First-principles data

[B2GP-PLYP-D3(BJ)//ωB97X-D3(BJ)] gas-phase dissociative ionization e⁻ + nBuOH → CH2CH2OH + C2H5⁺ + 2 e⁻, parent molecule: 1-butanol (remark: this method's mean absolute error is over its lab check's limit): Eth (thermochemical, 0 K) = 11.72 eV
[CCSD(T)//ωB97X-D3(BJ)] the gas-phase ion-pair formation e⁻ + EtPO3H2 → CH3CHP(O)(OH)2⁺ (rearranged) + H⁻ + e⁻, parent molecule: ethylphosphonic acid (remark: not checked against measurements): Eth (thermochemical, 0 K) = 9.85 eV
[PBE0-D3(BJ)//ωB97X-D3(BJ)] gas-phase dissociative ionization e⁻ + SiBr(NMe2) → SiBr + NMe2⁺ + 2 e⁻ (remark: not checked against measurements; a ground state's spin is unsure; the ion is taken intact, though it has a lower isomer): Eth (thermochemical, 0 K) = 12.53 eV
[ωB97M-V//ωB97X-D3(BJ)] dissociation of an isolated MoFCl3 molecule into MoCl3 and F⁻ upon capture of a free electron (remark: not checked against measurements): Eth (thermochemical, 0 K) = 1.24 eV
[CCSD(T)//ωB97X-D3(BJ)] gas-phase EI fragmentation pathway NbF4 + e⁻ → NbF3 + F⁺ + 2e⁻ (remark: not checked against measurements; a ground state's spin is unsure): Eth (thermochemical, 0 K) = 23.03 eV
[CCSD(T)//ωB97X-D3(BJ)] dissociation of an isolated SbCl2(NCO) molecule into SbCl(NCO) and Cl⁻ upon capture of a free electron (remark: not checked against measurements): Eth (thermochemical, 0 K) = -0.13 eV
[CCSD(T)//ωB97X-D3(BJ)] gas-phase dissociative electron attachment e⁻ + InH3(SMe2) → InH3⁻ + Me2S (remark: not checked against measurements): Eth (thermochemical, 0 K) = 0.10 eV
[B2GP-PLYP-D3(BJ)//ωB97X-D3(BJ)] dissociation of an isolated PI3 molecule into PI2 and I⁻ upon capture of a free electron (remark: not checked against measurements): Eth (thermochemical, 0 K) = -1.05 eV
[PBE0-D3(BJ)//ωB97X-D3(BJ)] gas-phase dissociative electron attachment e⁻ + (SiMeCl2)2 → CH3SiClSiCl2CH3 + Cl⁻, parent molecule: 1,1,2,2-tetrachloro-1,2-dimethyldisilane (remark: not checked against measurements): Eth (thermochemical, 0 K) = 1.10 eV
[ωB97M-V//ωB97X-D3(BJ)] the gas-phase dissociative ionization e⁻ + MoCp(CO)2(NO) → Mo(CO)2(NO)⁺ + Cp + 2 e⁻ (remark: not checked against measurements): Eth (thermochemical, 0 K) = 11.67 eV
[B2GP-PLYP-D3(BJ)//ωB97X-D3(BJ)] gas-phase dissociative ionization e⁻ + ZnMe2(SMe2) → ZnMe2 + Me2S⁺ + 2 e⁻ (remark: not checked against measurements): Eth (thermochemical, 0 K) = 8.75 eV
[ωB97M-V//ωB97X-D3(BJ)] gas-phase electron-impact dissociative ionization CHF2OCH3 + e⁻ → OCH3⁺ (rearranged) + CHF2 + 2e⁻, parent molecule: difluoromethyl methyl ether: Eth (thermochemical, 0 K) = 11.45 eV